Formula & Symmetry & Theory & Reflectance at a wavelength of 450 nm [%] & Reflectance at a wavelength of 550 nm [%] & Reflectance at a wavelength of 633 nm [%] & Reflectance at a wavelength of 650 nm [%] \\
\hline
Sc3Ru2Pd & #123 & r²SCAN & 41 & 41 & 52 & 54 \\